With DFT (r2SCAN), we obtain for AlGa2In3As6 (Pmm2) (in the In3Ga2AlSb6 lattice) an average nearest-neighbor distance ⟨dNN⟩ of 2.727 Å and an As-site bond length averaged over the 4 nearest neighbours of 2.751 Å.

With hybrid DFT (HSE06), we obtain for GaAuS2 (I-42d) (in the AgGaS2 lattice) an average nearest-neighbor distance ⟨dNN⟩ of 2.370 Å and an Au-site bond length averaged over the 4 nearest neighbours of 2.546 Å.